Calculated properties

| formula | space group | theory | result |
|---|---|---|---|
| YCu₄In | F4̄3m | DFT-r2SCAN | V/N 15 Å3/atom |
| AgCrO4 | P-1 | r²SCAN+U | shear modulus μ 18 GPa; Young's modulus of elasticity 45 GPa |